{"formula": "Na2Si2Se5", "sg": "Cmcm, #63", "case": "(100)-plane biaxial strain: -2.25%, cell clamped out of plane", "xc": "PBEsol", "electron effective mass [m_e]": 0.66}
{"formula": "O3-sodium cobalt oxide", "xc": "PBEsol+U", "remark": "doubtful", "electron effective mass [m_e]": 1.08}
{"formula": "ordered Hf0.75Zr0.25O2", "sg": "P1, #1", "case": "(001) in-plane biaxial strain of +0.75%", "xc": "PBE", "electron effective mass [m_e]": 2.13}
{"formula": "manganese thiophosphate", "sg": "C2/m, #12", "xc": "LDA", "electron effective mass [m_e]": 2.08}
{"formula": "antimony(III) selenide", "sg": "Pnma, #62", "case": "[010] axis strained uniaxially by -0.75%", "xc": "LDA", "remark": "doubtful: the k-points may have missed a band edge, or a crossing of bands", "electron effective mass [m_e]": 0.20, "lab value": "unstrained Sb2Se3 (Pnma): electron mass = 2.2 m_e"}
{"formula": "Pb3HfZr2O9", "sg": "Cmmm", "xc": "PBEsol", "remark": "doubtful", "electron effective mass [m_e]": 0.27}
{"formula": "In2AlP3", "sg": "P3m1, #156", "case": "[0001] axis strained uniaxially by -1.6%", "xc": "GLLB-SC", "electron effective mass [m_e]": 0.13}
{"formula": "LaCuOSe", "sg": "P4/nmm", "case": "-1.5% biaxial strain in the (110) plane", "xc": "AM05", "remark": "doubtful", "electron effective mass [m_e]": 0.45}
{"formula": "Ba2SrTi3O9", "sg": "Cmmm, #65", "case": "under 16 GPa pressure", "xc": "PBE+U", "electron effective mass [m_e]": 0.60}
{"formula": "YAl3InN5", "sg": "Imm2, #44", "case": "fixed YSc3InN5 cell", "xc": "r2SCAN", "electron effective mass [m_e]": 0.15}
{"formula": "Ga2B3N4P", "sg": "Imm2, #44", "case": "fixed Al2B3N4P cell", "xc": "PBEsol", "electron effective mass [m_e]": 0.44}
{"formula": "ordered Sn0.5Si0.5C", "sg": "P-6m2, #187", "xc": "rev-vdW-DF2", "electron effective mass [m_e]": 0.32}
{"formula": "ordered Mg0.875Zn0.125O", "sg": "Cmmm, #65", "xc": "LDA", "electron effective mass [m_e]": 0.36}
{"formula": "cuprous iodide", "sg": "P3m1, #156", "case": "(0001) in-plane biaxial strain of -2%", "xc": "GLLB-SC", "electron effective mass [m_e]": 0.24, "lab value": "unstrained CuI (F-43m): electron mass = 0.33 m_e"}
{"formula": "ordered W0.5Mo0.5Te2", "sg": "P-6m2, #187", "case": "(0001) in-plane biaxial strain of +1.5%", "xc": "LDA+SOC", "remark": "doubtful", "electron effective mass [m_e]": 0.49}
{"formula": "Cd5SeTe4", "sg": "R3m", "xc": "r2SCAN", "electron effective mass [m_e]": 0.09}
{"formula": "carborundum", "sg": "P-6m2, #187", "case": "(0001) in-plane biaxial strain of +3.6%", "xc": "r2SCAN+rVV10", "electron effective mass [m_e]": 0.39, "lab value": "unstrained SiC (α, P63mc): electron mass = 0.6 m_e (averaged effective mass)"}
{"formula": "MoSeTe", "case": "sheet, -0.75% uniaxial strain in its plane, at right angles to a shortest lattice vector", "xc": "PBE", "electron effective mass [m_e]": 0.63}
{"formula": "La5ScO9", "sg": "Cm, #8", "xc": "PBEsol", "electron effective mass [m_e]": 1.86}
{"formula": "MgCdSnGeO6", "sg": "R3, #146", "xc": "PBEsol", "electron effective mass [m_e]": 0.23}
{"formula": "Mg4HfSnSi2N8", "sg": "P1, #1", "case": "fixed Mg4SnGeSi2N8 cell", "xc": "PBE", "electron effective mass [m_e]": 0.35}
{"formula": "ordered Na0.5Li0.5S", "sg": "P-3m1, #164", "xc": "PBEsol", "electron effective mass [m_e]": 0.50}
{"formula": "Sr2HfZrO6", "sg": "P2_1/c, #14", "xc": "PBEsol", "electron effective mass [m_e]": 0.67}
{"formula": "CdBe3S3Se", "sg": "P3m1, #156", "xc": "PBEsol", "remark": "doubtful", "electron effective mass [m_e]": 0.37}